Computed values

2×1-reconstructed silicon (100) surface with each dimer capped by one NH2 and one H, every NH2 at the same end along the row, reaction N-H* + GaMe3 → N-GaMe2* + CH4 (first ligand exchange), A_cell = 1.18 nm² | transition-state theory on rev-vdW-DF2//r²SCAN+rVV10 (remark: r2SCAN+rVV10 missed its lab check on barriers) | log10 of the gas-surface reaction rate per available site (s⁻¹) at a reactant partial pressure of 1 Torr and 100 °C: -3.8 | log10 of the gas-surface reaction rate per available site (s⁻¹) at a reactant partial pressure of 1 Torr and 200 °C: -3.0 | log10 of the gas-surface reaction rate per available site (s⁻¹) at a reactant partial pressure of 1 Torr and 300 °C: -2.4 | log10 of the gas-surface reaction rate per available site (s⁻¹) at a reactant partial pressure of 1 Torr and 400 °C: -2.0 | lg(k/s⁻¹) for passage over the barrier from the adsorbed state at 100 °C: -0.9 | lg(k/s⁻¹) for passage over the barrier from the adsorbed state at 200 °C: 2.3